Computed values

mercury beryllium selenide HgBeSe2 (space group Pna21); DFT-r2SCAN; single-crystal elastic constant C44: 25.3 GPa; single-crystal elastic constant C55: 23.6 GPa; single-crystal elastic constant C66: 28.7 GPa